Computed values

1. Ir<sub>3</sub>RuSr<sub>8</sub> [Pm-3m]: HSE06 volume 31.7 Å³ per atom
2. HgLi<sub>2</sub>Br<sub>2</sub>I<sub>2</sub> [P1]: PBEsol volume 31.9 Å³ per atom